When Al4BGaP6 (No. 8) is calculated with r2SCAN+D3(BJ), the theoretical band gap is 1.33 eV. When scheelite-type O4SiZr (+2.4% biaxial strain parallel to (001)) is calculated with DD-PBE0, the theoretical band gap is 6.43 eV. As measured, unstrained O4SiZr (body-centred tetragonal, I41/amd) has a band gap of 6.5 eV (approximate experimental value). We ran LDA on Rh2Sc3Ti (No. 99) and found that its theoretical band gap is 0.00 eV. When As6GaIn5 (No. 115) is calculated with HSE06, the theoretical band gap is 0.50 eV.